LiHfZrN3 (C2/m) was studied in SCAN (remark: doubtful: it includes the strain energy of another functional's geometry), where its ΔE_mix vs. P-3m1 LiHf2N3 and P-3m1 LiZr2N3 equals 2.291 meV per atom. Within LDA, awaruite (Ni3Fe) is found to have a density of states within about 0.4 eV of the Fermi energy of 1.036 states/eV per atom, a spin polarization ratio near the Fermi energy of -55.39 % and a highest spin moment of any atom of 2.761 Bohr magnetons. In experiments on Ni3Fe (Pm-3m), the ordered moment is 3 μB (for Fe, ordered alloy, approximate value, neutron scattering). Within optB88-vdW, CaPtAuAl2 (P4/nmm) is found to have a density of states within about 0.2 eV of the Fermi energy of 0.511 states/eV per atom. Within BEEF-vdW, Sn3ZnO4 (Amm2) is found to have a hole effective mass (harmonic mean over directions) of 0.853 mₑ. The (110) facet of Y3Ru2Ni (P4/mmm) (slab thickness = 9.5 Å) was studied in LDA, where its density of states within about 0.2 eV of the Fermi energy equals 0.882 states/eV per atom. Ge_Bi (site 2 of 2) in SrBi2ZrO6 (R3) (substituted fraction x = 1/8) was studied in N12, where its ΔE_sub equals 0.76 eV. Within HSEsol, the (001) facet of Mg3Zr4 (I4/mmm) (slab thickness = 16.9 Å) is found to have a work function of 3.26 eV. Within HSE06, the (100) facet of HfPd2Si2 (I4/mmm) (slab thickness = 3.9 Å) is found to have a work function of 4.49 eV. The (100) surface of Sc2Ru3In (Cmmm) (8.8 Å film) was studied in HSE06, where its density of states within about 0.2 eV of the Fermi energy equals 0.507 states/eV per atom. Within v2-sregTM, B_i^{0} in Sr3Mg2In9 (C2/m) (28 atoms per supercell) is found to have a density of states within about 0.4 eV of the Fermi energy of 0.359 states/eV per atom. Within r²SCAN-L, Lu substituting for Zr (6-fold site) in hexagonal ZrO (P-62m) (1 in 18) is found to have a density of states within about 0.4 eV of the Fermi energy of 0.134 states/eV per atom. Within PBEsol, Cr substituting for Si in Ag2ZnSiO4 (Pc) (1 in 4) (remark: doubtful: the moment doesn't fit the electron count, so bands are partly filled on this k-mesh) is found to have a computed largest Eg near the Fermi energy of 0.611 eV and a computed highest occupied to lowest unoccupied eigenvalue gap of 0.000 eV. P_O (next to 2 Ca and 4 Sr) in ordered Sr0.75Ca0.25O (Cmmm) (substituted fraction x = 1/16) was studied in HSE06, where its computed largest Eg near the Fermi energy equals 1.914 eV, its computed highest occupied to lowest unoccupied eigenvalue gap equals 1.218 eV, its total spin moment per cell equals 1 Bohr magnetons and its highest spin moment of any atom equals 0.586 Bohr magnetons. Al4N2PAs (R3m) was studied in r2SCAN, where its lattice constant a equals 3.486 angstrom and its lattice constant c equals 35.22 angstrom. Within r²SCAN+rVV10, the (110) facet of W3Cr2 (P4/mmm) (slab thickness = 8.6 Å) is found to have a work function of 4.97 eV. Sr_La (7-fold site) in La4Ni3Pb4 (R3) (substituted fraction x = 1/12) was studied in optB88-vdW, where its density of states within about 0.4 eV of the Fermi energy equals 0.755 states/eV per atom.